Simulation summary

Task: estimate the PBE0-D3(BJ)/SMD//B3LYP-D4 result for acid hydrolysis of the Si–N bond in the silicon nitride cluster model Si(OH)$_{3}$-N(SiH$_{3}$)$_{2}$ by H$_{3}$O⁺ in aqueous solution (1 M etchant, 3 more waters treated explicitly, associative channel) (remark: this method missed its lab check; the change with temperature is unreliable; ωB97M-V's Si-N barriers are far below those from measured etch rates).
Answer: log10 of the Eyring rate constant per bond (s⁻¹) at 80 °C and 1 M etchant 0.2 and log10 of the Eyring rate constant per bond (s⁻¹) at 160 °C and 1 M etchant 0.6

Task: estimate the PBE0-D3(BJ)/SMD//B3LYP-D4 result for aqueous-phase oxidation of the Ge-H bond in the GeH$_{2}$(GeH$_{3}$)-H cluster model of Ge by the HO$_{2}$⁻ anion (3 additional explicit water molecules, 1 M etchant, single-step oxidation) (remark: this method missed its lab check; the change with temperature is unreliable; B3LYP-D4 and ωB97M-V disagree, so the saddle may be misplaced; ωB97M-V's barriers for Ge and SiGe are far above those from measured etch rates).
Answer: log10 of the Eyring rate constant per bond (s⁻¹) at 80 °C and 1 M etchant -5.2

Task: estimate the ωB97M-V/C-PCM//B3LYP-D4 result for the aqueous cleavage of the Ge-O bond of GeH2(GeH3)-OH (a cluster model of germanium) by F⁻ (1 M etchant, 3 more waters treated explicitly, associative channel) (remark: this method missed its lab check; the change with temperature is unreliable; rough, as its top isn't a saddle).
Answer: log10 of the Eyring rate constant per bond (s⁻¹) at 80 °C and 1 M etchant -0.9

Task: estimate the r2SCAN-D4/SMD//B3LYP-D4 result for Si–C bond hydrolysis of the low-k SiCOH model cluster SiF$_{3}$-CH$_{3}$ in liquid water (associative pathway in pure water, 3 extra explicit H2O) (remark: this method missed its lab check; the change with temperature is unreliable).
Answer: log10 of the reaction rate per bond in 1/s from the Eyring equation for pure water at 80 °C -8.3 and log10 of the reaction rate per bond in 1/s from the Eyring equation for pure water at 160 °C -6.0

Q: What does r2SCAN-D4/SMD//B3LYP-D4 give for neutral aqueous hydrolysis of Ga(OH)$_{2}$(H$_{2}$O)–PH$_{2}$ (a cluster mimicking GaP) at the Ga–P bond (hydrolyzed in pure water, 4 more waters included explicitly) (remark: this method missed its lab check; the change with temperature is unreliable; the metal has fewer neighbors than in many solids, so may react far more easily than its film; the metal may hold too few waters; ωB97M-V's barriers on metals are below measured ones)?
A: The log10 of the reaction rate per bond in 1/s from the Eyring equation for pure water at 80 °C is 4.0 and the log10 of the reaction rate per bond in 1/s from the Eyring equation for pure water at 160 °C is 5.2.

Task: estimate the PBE0-D3(BJ)/SMD//B3LYP-D4 result for the aqueous-phase reaction in which the HO$_{2}$⁻ anion oxidizes the Si-H bond of a SiH(SiH$_{3}$)$_{2}$-H cluster used to model silicon (3 more waters included explicitly, 1 mol dm⁻³ etchant, oxidation proceeds stepwise) (remark: this method missed its lab check; the change with temperature is unreliable).
Answer: log10 of the Eyring rate constant per bond (s⁻¹) at 80 °C and 1 M etchant 1.3

Task: estimate the PBE0-D3(BJ)/SMD//B3LYP-D4 result for the cleavage of the Sn–O bond by aqueous F⁻ in the Sn(OH)$_{3}$-OSn(OH)$_{3}$ cluster model of SnO$_{2}$ (no further explicit waters, etchant at 1 mol/L, a path on which the metal first binds the new group) (remark: this method missed its lab check; the change with temperature is unreliable; the metal has fewer neighbors than in many solids, so may react far more easily than its film; the metal may hold too few waters; with so few waters the separated reactants lie too high, so the etchant seems too reactive; ωB97M-V's barriers on metals are below measured ones; forms with a further bridge, which can be much lower, were left out).
Answer: log10 of the Eyring rate constant per bond (s⁻¹) at 80 °C and 1 M etchant -2.2

Q: What does r2SCAN-D4/SMD//B3LYP-D4 give for the aqueous cleavage of the Si-H bond of SiH(SiH3)2-H (a cluster model of silicon) by acid hydrolysis with H3O⁺ (3 further explicit waters, etchant at 1 mol/L, direct path with no adduct) (remark: this method missed its lab check; the change with temperature is unreliable; probably too high, as the hydronium must stay beside the bond)?
A: The log10 of the Eyring rate constant per bond (s⁻¹) at 80 °C and 1 M etchant is -7.5 and the log10 of the Eyring rate constant per bond (s⁻¹) at 160 °C and 1 M etchant is -5.4.

Q: What does r2SCAN-D4/SMD//B3LYP-D4 give for the aqueous cleavage of the Mo-O bond of MoO2(OH)-OMoO2OH (a cluster model of MoO3) by Cl⁻ (3 further explicit waters, etchant at 1 mol/L, a path on which the metal first binds the new group) (remark: this method missed its lab check; the change with temperature is unreliable; the metal has fewer neighbors than in many solids, so may react far more easily than its film; the metal may hold too few waters; ωB97M-V's barriers on metals are below measured ones; forms with a further bridge, which can be much lower, were left out)?
A: The log10 of the Eyring rate constant per bond (s⁻¹) at 80 °C and 1 M etchant is 7.7.

Q: What does ωB97M-V/C-PCM//B3LYP-D4 give for aqueous-phase Si–H bond breaking induced by OH⁻ in the SiH(GeH$_{3}$)$_{2}$–H cluster representing SiGe (1 M etchant, 3 more waters treated explicitly, associative channel) (remark: this method missed its lab check; the change with temperature is unreliable)?
A: The log10 of the Eyring rate constant per bond (s⁻¹) at 80 °C and 1 M etchant is 1.0.

Task: estimate the PBE0-D3(BJ)/SMD//B3LYP-D4 result for Si cluster model Si(SiH$_{3}$)$_{3}$-H undergoing Si-H oxidation by peroxyacetic acid in water (3 additional explicit water molecules, 1 M etchant, single-step oxidation) (remark: this method missed its lab check; the change with temperature is unreliable; B3LYP-D4 and ωB97M-V disagree, so the saddle may be misplaced).
Answer: log10 of the Eyring rate constant per bond (s⁻¹) at 80 °C and 1 M etchant -5.3

Q: What does PBE0-D3(BJ)/SMD//B3LYP-D4 give for the aqueous oxidation of the Ge-Ge bond of GeH(SiH3)2-GeH3 (a cluster model of SiGe) by peracetic acid (3 further explicit waters, etchant at 1 mol/L, one-step oxidation) (remark: this method missed its lab check; the change with temperature is unreliable; B3LYP-D4 and ωB97M-V disagree, so the saddle may be misplaced; ωB97M-V's barriers for Ge and SiGe are far above those from measured etch rates)?
A: The log10 of the Eyring rate constant per bond (s⁻¹) at 80 °C and 1 M etchant is -8.5.

Q: What does r2SCAN-D4/SMD//B3LYP-D4 give for the acid hydrolysis of the Si-O bond in the silicon oxynitride cluster model Si(NH$_{2}$)$_{2}$(OH)-OSiH$_{3}$ by aqueous H$_{3}$O⁺ (1 M etchant, 3 more waters treated explicitly, associative channel) (remark: this method missed its lab check; the change with temperature is unreliable; probably overstates the barrier, as another protonated group would leave first)?
A: The log10 of the Eyring rate constant per bond (s⁻¹) at 80 °C and 1 M etchant is 4.1 and the log10 of the Eyring rate constant per bond (s⁻¹) at 160 °C and 1 M etchant is 5.6.

Task: estimate the PBE0-D3(BJ)/SMD//B3LYP-D4 result for the aqueous-phase peroxyacetic acid oxidation of the Ge-H bond in a Ge(SiH$_{3}$)F$_{2}$-H cluster representing SiGe (3 more waters included explicitly, 1 mol dm⁻³ etchant, oxidation proceeds stepwise) (remark: this method missed its lab check; the change with temperature is unreliable; ωB97M-V's barriers for Ge and SiGe are far above those from measured etch rates).
Answer: log10 of the Eyring rate constant per bond (s⁻¹) at 80 °C and 1 M etchant -5.7

Task: estimate the r2SCAN-D4/SMD//B3LYP-D4 result for the aqueous cleavage of the Ge-N bond of Ge(OH)3-NHGeH3 (a cluster model of germanium oxynitride) by acid hydrolysis with H3O⁺ (1 M etchant, 3 more waters treated explicitly, associative channel) (remark: this method missed its lab check; the change with temperature is unreliable).
Answer: log10 of the Eyring rate constant per bond (s⁻¹) at 80 °C and 1 M etchant 6.6 and log10 of the Eyring rate constant per bond (s⁻¹) at 160 °C and 1 M etchant 6.5

Q: What does LC-ωPBE-D3(BJ)/SMD//B3LYP-D4 give for the P-O bond-breaking step in PSG wet etching by aqueous H$_{3}$PO$_{4}$ (cluster model PO(OH)$_{2}$-OSi(OH)$_{3}$) (3 additional explicit water molecules, 1 M etchant, direct pathway without adduct formation) (remark: this method missed its lab check; the change with temperature is unreliable)?
A: The log10 of the Eyring rate constant per bond (s⁻¹) at 80 °C and 1 M etchant is -10.5 and the log10 of the Eyring rate constant per bond (s⁻¹) at 160 °C and 1 M etchant is -8.2.